Simulation summary

MgHgTe2 in Pmn21 by r2SCAN+SOC → mean electron effective mass 0.10 electron masses
In2Ga3Al2P7 in R3m by DFT-PBEsol → mean electron effective mass 0.13 electron masses
YScF6 in Fm-3m by DFT (LDA) (remark: doubtful) → mean electron effective mass 1.70 electron masses
Li2AgAuZrS4 in I222 by DFT (LDA) → mean electron effective mass 0.35 electron masses
InAl2Sb3 in Imm2 by DFT (LDA) → mean electron effective mass 0.06 electron masses
Ca2In4S5O3 in Cm by DFT-r2SCAN → mean electron effective mass 0.29 electron masses
Mg3Cd2HgS6 in P3m1 by DFT-PBEsol → mean electron effective mass 0.17 electron masses
Sr3PbO4 in I4mm by DFT (LDA) → mean electron effective mass 0.58 electron masses
CuAl2AsTe2 in I-4m2 by DFT-r2SCAN → mean electron effective mass 0.25 electron masses
Y4Sc2WO12 in P1 by DFT-PBEsol (remark: doubtful) → mean electron effective mass 3.58 electron masses
Pb6SSeTe4 in P3m1 by r2SCAN+rVV10 (remark: doubtful) → mean electron effective mass 0.15 electron masses
CuHg2GaS4 in I-4 by HISS → mean electron effective mass 0.15 electron masses
Ag2ZnSiO4 in I-4 by AM05 → mean electron effective mass 0.29 electron masses
PbZn3S4 in P-43m by DFT-PBEsol → mean electron effective mass 0.32 electron masses
K2TlInBr4 in P2/m by DFT-PBEsol → mean electron effective mass 0.41 electron masses
Na2AsF5 in I4mm by DFT-r2SCAN → mean electron effective mass 1.03 electron masses
CsCaIrH6 in F-43m by DFT-PBEsol → mean electron effective mass 0.98 electron masses
Cs2SeI4 in I4/mmm by DFT-r2SCAN → mean electron effective mass 0.61 electron masses
Rb2SeCl4IBr in I4mm by DFT-r2SCAN → mean electron effective mass 0.46 electron masses
InGaBSb3 in Cc by DFT-HSE06 → mean electron effective mass 0.25 electron masses
KRb3Sr4Bi2As2 in Imm2 by r2SCAN+SOC → mean electron effective mass 0.21 electron masses
SrScInSnO6 in R3 by r2SCAN+D3(BJ)-ATM → mean electron effective mass 0.35 electron masses
Cs2PbI4 in C2/m by DFT-r2SCAN → mean electron effective mass 0.57 electron masses
MgZrTiO5 in Cmc21 by DFT-r2SCAN (remark: doubtful) → mean electron effective mass 2.50 electron masses
Pb2HgSeTe2 in P1 by r2SCAN+rVV10 (remark: doubtful) → mean electron effective mass 0.27 electron masses
KPdO6Br in P312 by DFT-r2SCAN (remark: doubtful) → mean electron effective mass 2.30 electron masses
SbAsS3 in Pmn21 by mTASK → mean electron effective mass 0.66 electron masses
AuAlO2 in Pna21 by DFT-r2SCAN → mean electron effective mass 1.37 electron masses
In3TeS2 in C2/m by r2SCAN+D3(BJ) → mean electron effective mass 0.16 electron masses
yttrium indium oxide (YInO3) in R3c by DFT (LDA) → mean electron effective mass 0.39 electron masses
InGa3Se4I4 in P1 by rVV10 → mean electron effective mass 0.20 electron masses
LaLuS2F2 in C2/m by DFT-PBEsol → mean electron effective mass 0.42 electron masses